DFT-PBE gives lead bromide iodide (I4/m, no. 87) a magnetic moment per atom of 0.00 μB/atom.
r²SCAN+rVV10 predicts that LiAgAl<sub>2</sub>S<sub>4</sub> (Pc, no. 7) has a magnetic moment per atom of 0.00 μB/atom.
HSEsol predicts that RbCdInSb2 (I-4m2) has a magnetic moment per atom of 0.00 μB/atom.
r²SCAN+rVV10 gives ZnSn<sub>2</sub>Cl<sub>6</sub> (R3, no. 146) a magnetic moment per atom of 0.00 μB/atom.
DFT-PBE predicts that Zr<sub>5</sub>Al<sub>3</sub> (I4/mcm, no. 140) has a magnetic moment per atom of 0.18 μB/atom.
r²SCAN+U+rVV10 gives γ-MnO(OH) (P21/c) a magnetic moment per atom of 0.00 μB/atom.
DFT-PBE gives NaBaBO<sub>3</sub> (C2/m, no. 12) a magnetic moment per atom of 0.00 μB/atom.
DFT (r2SCAN) gives RaOs<sub>2</sub>O<sub>6</sub> (R3, no. 146) a magnetic moment per atom of 0.00 μB/atom.